Crystal	Space group	Case	Method	Surface energy γ [J m⁻²]
CoPtNi2Al2	P4mm	(110)-oriented surface, slab thickness = 8.0 Å	GGA-PBEsol	1.95
AgCuAl	I4mm	(100)-oriented surface, slab thickness = 6.3 Å	r²SCAN	1.43